trigonal W2Te3Se (space group P3m1, trigonal) was studied in DFT (LDA) (remark: doubtful: it includes the strain energy of another functional's geometry), where its energy of mixing from WTe2 and WSe2 in the P63/mmc structure equals 21.54 meV/atom.

trigonal W2TeSe3 (space group P3m1, trigonal) was studied in optB86b-vdW, where its energy of mixing from WTe2 and WSe2 in the P63/mmc structure equals 22.01 meV/atom.